DFT results

1. Pbcn CaNb2O6(100) on Fd-3m Si(110), fit 2: r2SCAN+rVV10 separation work 0.416 J/m2, d$_{min}$ (film–substrate) 3.08 Å, interface dipole (ID) -1.54 eV
2. FePd(101) [P4/mmm]/Mg$_2$Ge(111) [Fm$\bar{3}$m]: r2SCAN+rVV10 (remark: this method failed a lab check: work of separation) separation work 1.76 J/m2
3. Ta$_2$Se$_3$(10$\bar{1}$) [P2$_1$/m]/Pr$_2$O$_2$Se(0001) [P$\bar{3}$m1]: r2SCAN+rVV10 d$_{min}$ (film–substrate) 1.93 Å, interface dipole (ID) 1.53 eV
4. Al$_{0.4375}$Ga$_{0.5625}$P$_{0.6875}$Sb$_{0.3125}$/GaP$_{0.0625}$As$_{0.9375}$ on a (110) GaAs substrate: HSE06 with spin–orbit coupling conduction band step from Al0.4375Ga0.5625P0.6875Sb0.3125 to GaP0.0625As0.9375 -0.165 eV, valence band step from GaP0.0625As0.9375 to Al0.4375Ga0.5625P0.6875Sb0.3125 0.0199 eV, computed band gap of Al$_{0.4375}$Ga$_{0.5625}$P$_{0.6875}$Sb$_{0.3125}$ 1.49 eV, computed band gap of GaP0.0625As0.9375 1.35 eV